Calculated properties

harmonic transition-state theory on optB88-vdW//rev-vdW-DF2 run on reaction SiH3Cl* → SiH3* + Cl* on Si-terminated NiSi2(111) precovered with 3.3 (EtCp) per nm², in-plane cell area 1.54 nm² (remark: the same calculation in rev-vdW-DF2 missed its lab check on clean surfaces' barriers; the layer rearranges into a lower form than its reference; the layer has a lower arrangement that the search missed; the barrier may be too high, as the path starts above the reactants' lowest state; the surface itself rearranges; the search may have missed a lower arrangement of the layer) finished: log10 of the backward rate constant in s⁻¹ (300 °C, per site at unit coverages) = 0.0
r2SCAN+rVV10 run on pristine Cu(111), reaction Hf(NMe2)4 → Hf(NMe2)3* + NMe2* (Hf(NMe2)4 = tetrakis(dimethylamido)hafnium) at a full inhibitor layer of 3-hexyne (bound by hexyne → C6H9* + ½ H2; 2.7 per nm²), A = 1.48 nm² per cell (remark: not checked against measurements) finished: reaction energy (from the separated reactants to the adsorbed products) = 1.00 eV
r2SCAN+rVV10 run on HfCp(NMe2)3 adsorbed on TiN(111), with a full layer of O in the places of the next N, and H on one O in three, coverage 0.62 per nm², intact (remark: not checked against measurements; an idealized termination; at best metastable, as a reacted form is lower in r2SCAN+rVV10) finished: adsorption energy (negative if bound) = -1.00 eV
optB88-vdW//rev-vdW-DF2 run on CH3CO adsorbed on Al/Rh-terminated RhAl(110) (remark: the same calculation in rev-vdW-DF2 missed its lab check) finished: formation energy (against CH4(g), H2O(g) and H2(g)) = 1.46 eV
DFT-LDA run on Pca2_1 Hf0.5Zr0.5O2:(Y,Ti) with 12.5% Y and 6.25% Ti on the cation sublattice and 3.12% charge-compensating V_O on the O sublattice, zero stress, single Hf13Zr13Y4Ti2O62 SQS, single domain, axis 1 ∥ long axis, axis 3 ∥ P (fluorite reference) (remark: not checked against measurements; the polar phase is strongly distorted) finished: piezoelectric constant e33 = -0.75 C/m², piezoelectric constant e31 = -0.25 C/m², piezoelectric constant e32 = -0.63 C/m², piezoelectric constant e15 = 0.03 C/m², piezoelectric constant e24 = 0.80 C/m²
r2SCAN meta-GGA run on YAG (yttrium aluminium garnet) (Ia-3d, no. 230), Si_Al, at the 24d position, 4 × O at ⟨d⟩ = 1.77 Å finished: unpaired electrons (charge +1) = 0.0, unpaired electrons (charge 0) = 1
transition-state theory on RPBE//r2SCAN+rVV10 run on otherwise Cl-terminated Si(001)-(2×1), reaction SiCl2(g) → SiCl2* (addition to dangling bonds; the Si atom bridges the two sites) at the two atoms of one dimer (bare Si and bare Si), A = 2.36 nm² per surface cell (remark: r2SCAN+rVV10 missed its lab check on barriers; a barrierless path may exist; a lower path may exist; the saddle may be that of another motion) finished: log10 of the rate constant of crossing the barrier in s⁻¹ (from the adsorbed state, 400 °C) = 11.9, log10 of the rate constant of crossing the barrier in s⁻¹ (from the adsorbed state, 600 °C) = 12.2, log10 of the rate constant of crossing the barrier in s⁻¹ (from the adsorbed state, 800 °C) = 12.3, log10 of the rate constant of crossing the barrier in s⁻¹ (from the adsorbed state, 1000 °C) = 12.4
transition-state theory on optB88-vdW//r2SCAN+rVV10 run on pristine Mo(110), reaction SiMe2(nBu)(NMe2) → C8H20NSi* + H* (by C-H scission; SiMe2(nBu)(NMe2) = butyl(dimethylamino)dimethylsilane), at a gas pressure of 10 Pa, in a 1.12 nm² simulation cell (remark: r2SCAN+rVV10 missed its lab check on sticking probabilities; assumes that the H is carried off; crowded by its periodic images) finished: log10 of the net rate per site in s⁻¹, ignoring competing reactions (150 °C) = 4.3, log10 of the net rate per site in s⁻¹, ignoring competing reactions (250 °C) = 4.3, log10 of the net rate per site in s⁻¹, ignoring competing reactions (350 °C) = 4.2, log10 of the net rate per site in s⁻¹, ignoring competing reactions (450 °C) = 4.0
DFT (PBEsol) run on 4-atom Ta cluster on bare θ-TaN(0001), ending in Ta, most stable 3D or vertical isomer finished: shortest Ta-Ta distance within the cluster = 2.46 Å, shortest distance to a surface Ta atom = 2.75 Å, net Bader charge on the cluster = -0.09 e, net Hirshfeld spin moment on the cluster = 0.0 μB, adhesion energy against the free cluster frozen in this shape (positive if bound) = 14.04 eV
detailed balance with unit sticking on r2SCAN+rVV10//rev-vdW-DF2 run on AlCl3 adsorbed on Al-terminated Al3Ti(110) (remark: the same calculation in rev-vdW-DF2 missed its lab check on binding energies) finished: log10 of the desorption rate constant in s⁻¹ (200 °C) = -5.7, log10 of the desorption rate constant in s⁻¹ (300 °C) = -1.9, log10 of the desorption rate constant in s⁻¹ (400 °C) = 0.8
r2SCAN with HSE06 band edges run on sinoite (disilicon dinitride oxide), F_N finished: zero phonon line (electron capture at charge +2) = 3.78 eV, relaxation energy (electron capture at charge +2) = 2.55 eV, mean phonon energy (electron capture at charge +2) = 37 meV, lower bound on the Huang Rhys factor (electron capture at charge +2) = 69.2, classical barrier to nonradiative capture (electron capture at charge +2) = 0.15 eV, emission width at 300 K (electron capture at charge +2) = 0.92 eV
r2SCAN+rVV10//rev-vdW-DF2 run on the reaction Mo(NH2)F3* + H* → Mo(NH2)F2* + HF* on Mo/N-terminated β-Mo2N(001) (remark: this method puts whole depositions too far uphill; may include the slab's own magnetism) finished: reaction energy (each species adsorbed separately) = 2.17 eV